Simulation summary

gas-phase dissociative electron attachment e⁻ + Zr(NH2)(NMe2)2 → Zr(NH2)(NMe2)⁻ + NMe2 by PBE0-D3(BJ)//ωB97X-D3(BJ) (remark: not checked against measurements) → thermochemical threshold energy at 0 K 3.49 eV
the gas-phase ion-pair formation e⁻ + SiHBr2I → SiBr2I⁺ + H⁻ + e⁻ by r2SCAN-D4//ωB97X-D3(BJ) (remark: not checked against measurements) → thermochemical threshold energy at 0 K 10.32 eV
ionizing collision of an electron with a free SbO2Cl molecule producing SbOCl + O⁺ + 2e by CCSD(T)//ωB97X-D3(BJ) (remark: not checked against measurements) → thermochemical threshold energy at 0 K 15.79 eV
NH2⁻ formation from gaseous Sb(NH2)2 by electron-induced ion-pair dissociation, leaving Sb(NH2)⁺ by B2GP-PLYP-D3(BJ)//ωB97X-D3(BJ) (remark: not checked against measurements) → thermochemical threshold energy at 0 K 9.20 eV
dissociative electron attachment to gas-phase MnOCl2 yielding MnCl2⁻ + O by CCSD(T)//ωB97X-D3(BJ) (remark: not checked against measurements; some of this molecule's thresholds have a large triples correction; spin-contaminated) → thermochemical threshold energy at 0 K 1.04 eV
electron-impact dissociative attachment of RhBr4 gas forming RhBr3 and Br⁻ by r2SCAN-D4//ωB97X-D3(BJ) (remark: not checked against measurements; a ground state's spin is unsure) → thermochemical threshold energy at 0 K -1.20 eV
gas-phase dissociative ionization e⁻ + MoCp(CO)3 → MoCp(CO)2 + CO⁺ + 2 e⁻ by PBE0-D3(BJ)//ωB97X-D3(BJ) (remark: not checked against measurements) → thermochemical threshold energy at 0 K 16.18 eV
gas-phase ion-pair dissociation e⁻ + TaHCl3 → TaHCl2⁺ + Cl⁻ + e⁻ by r2SCAN-D4//ωB97X-D3(BJ) (remark: not checked against measurements) → thermochemical threshold energy at 0 K 8.86 eV
gas-phase dissociative ionization e⁻ + EtC≡CEt → CH3CH2CCCH2CH2 + H⁺ + 2 e⁻, parent molecule: 3-hexyne by CCSD(T)//ωB97X-D3(BJ) → thermochemical threshold energy at 0 K 17.93 eV
dissociative electron ionisation of isolated FeI2(CO)2 (products: FeI2(CO), CO⁺, 2 e⁻) by ωB97M-V//ωB97X-D3(BJ) (remark: not checked against measurements; a ground state's spin is unsure) → thermochemical threshold energy at 0 K 14.75 eV
gas-phase ion-pair formation e⁻ + SnMeBr2 → SnBr2⁻ + CH3⁺ + e⁻ by B2GP-PLYP-D3(BJ)//ωB97X-D3(BJ) (remark: not checked against measurements) → thermochemical threshold energy at 0 K 9.00 eV
gas-phase dissociative ionization e⁻ + Ni(CO)3(CNMe) → Ni(CO)3 + CNMe⁺ + 2 e⁻, CNMe: methyl isocyanide by ωB97M-V//ωB97X-D3(BJ) (remark: not checked against measurements) → thermochemical threshold energy at 0 K 12.53 eV